Q: What does transition-state theory on r2SCAN+rVV10 give for the reaction Ru(cymene)(chd·H)* + H2 → RuH(cymene)(chd·H)* + H* (with that H on an atom that held the fragment) on amorphous HfO₂ at an OH density of 6.7 per nm² on which Ru(cymene)(chd) has bound as O-Ru(cymene)(chd·H)* by taking H from a surface O-H* (1.19 nm² cell, gas at 10 Pa) (remark: not checked against measurements; a lower path may exist; one patch of a glass that a learned potential made; with estimated vibrations)?
A: The log10 of the pre-exponential factor for the reaction from the adsorbed state in s⁻¹ at 250 °C is 12.6 and the decadic logarithm of the rate coefficient in s⁻¹ for reaction out of the adsorbed state at 250 °C is -2.2.

Q: What does transition-state theory on r2SCAN+rVV10 give for the reaction Si2H6 → SiH3* + SiH3* on Ge(100)-2×1:H, with a single H on every dimer atom (1.28 nm² cell, gas at 10 Pa) (remark: this method missed its lab check on sticking probabilities; a lower path may exist; with estimated vibrations)?
A: The log10 of the pre-exponential factor for the reaction from the adsorbed state in s⁻¹ at 250 °C is 13.2 and the decadic logarithm of the rate coefficient in s⁻¹ for reaction out of the adsorbed state at 250 °C is -11.2.

Task: estimate the transition-state theory on r2SCAN+rVV10 result for the reaction O-H* + Ru(EtCp)2 → O-Ru(EtCp)* + EtCpH (Ru(EtCp)2 = bis(ethylcyclopentadienyl)ruthenium) at a full inhibitor layer of (dimethylamino)trimethylsilane (bound by SiMe3(NMe2) + H* → SiC3H9* + C2H7N; 2.8 per nm²), less one molecule per cell, on model of the native oxide film on cobalt, wurtzite CoO(0001) with bridging OH at a surface density of 5.7 nm⁻² (1.40 nm² cell, gas at 10 Pa) (remark: not checked against measurements; with estimated vibrations).
Answer: log10 of the pre-exponential factor for the reaction from the adsorbed state in s⁻¹ at 250 °C 13.3 and decadic logarithm of the rate coefficient in s⁻¹ for reaction out of the adsorbed state at 250 °C -11.4

Q: What does transition-state theory on r2SCAN+rVV10 give for the reaction Y(MeCp)3 → C18H20Y* + H* (by C-H scission, on the surface's metal atoms; Y(MeCp)3 = tris(methylcyclopentadienyl)yttrium) at a full inhibitor layer of butanethiol (bound by BuSH → C4H9S* + ½ H2; 5.6 per nm²) on pristine (100) surface of TiN (1.78 nm² cell, gas at 10 Pa) (remark: not checked against measurements; from a constrained structure, not a true saddle; its electronic state is in doubt; the inhibitors move aside, over an unknown barrier; the reference layer relaxed to a lower form; with estimated vibrations)?
A: The log10 of the pre-exponential factor for the reaction from the adsorbed state in s⁻¹ at 250 °C is 13.3 and the decadic logarithm of the rate coefficient in s⁻¹ for reaction out of the adsorbed state at 250 °C is -38.3.

Task: estimate the transition-state theory on r2SCAN+rVV10 result for the reaction O-[C3H9Si]* + Hf(NMe2)4 → O-Hf(NMe2)3* + [C3H9Si]NMe2 (Hf(NMe2)4 = tetrakis(dimethylamido)hafnium) at a full inhibitor layer of (dimethylamino)trimethylsilane (bound by SiMe3(NMe2) + H* → SiC3H9* + C2H7N; 3.3 per nm²), less one molecule per cell, on Si0.5Ge0.5(100), with OH on each dimer's Si and H on its Ge, on alternate sides of the row (1.22 nm² cell, gas at 10 Pa) (remark: not checked against measurements; from a constrained structure, not a true saddle; one random arrangement of the alloy; with estimated vibrations).
Answer: log10 of the pre-exponential factor for the reaction from the adsorbed state in s⁻¹ at 250 °C 8.8 and decadic logarithm of the rate coefficient in s⁻¹ for reaction out of the adsorbed state at 250 °C -14.3

Task: estimate the transition-state theory on r2SCAN+rVV10 result for the reaction [C5H7O2]* + Mo(C6H6)2 → [C5H7O2]Mo(C6H6)* + C6H6 at a full inhibitor layer of acetylacetone (enol) (bound by Hacac → C5H7O2* + ½ H2; 2.7 per nm²) on clean W(110) (1.48 nm² cell, gas at 10 Pa) (remark: not checked against measurements; from a constrained structure, not a true saddle; with estimated vibrations).
Answer: log10 of the pre-exponential factor for the reaction from the adsorbed state in s⁻¹ at 250 °C 11.9 and decadic logarithm of the rate coefficient in s⁻¹ for reaction out of the adsorbed state at 250 °C -6.8

Q: What does transition-state theory on r2SCAN+rVV10 give for the reaction CoCp(CO)2 → C7H4CoO2* + H* (by C-H scission; CoCp(CO)2 = dicarbonyl(cyclopentadienyl)cobalt) at a full inhibitor layer of acetic acid (bound by AcOH → C2H3O2* + ½ H2; 7.6 per nm²) on clean Ru(0001) (1.57 nm² cell, gas at 10 Pa) (remark: not checked against measurements; a structure isn't fully relaxed; a surface atom is drawn up, over an unknown barrier; from a constrained structure, not a true saddle; the inhibitors move aside, over an unknown barrier; with estimated vibrations)?
A: The log10 of the pre-exponential factor for the reaction from the adsorbed state in s⁻¹ at 250 °C is 11.6 and the decadic logarithm of the rate coefficient in s⁻¹ for reaction out of the adsorbed state at 250 °C is -48.6.

Q: What does transition-state theory on r2SCAN+rVV10 give for the reaction [C5H4N]* + MoO2Cl2 → Cl* + [C5H4N]MoO2Cl* at a full inhibitor layer of pyridine (bound by pyridine → C5H4N* + ½ H2; 4.2 per nm²) on bare Pt(111) (1.67 nm² cell, gas at 10 Pa) (remark: not checked against measurements; an unconfirmed saddle; the adsorbed precursor is ionized, so this holds only at about one per cell; with estimated vibrations)?
A: The log10 of the pre-exponential factor for the reaction from the adsorbed state in s⁻¹ at 400 °C is 12.3 and the decadic logarithm of the rate coefficient in s⁻¹ for reaction out of the adsorbed state at 400 °C is -0.3.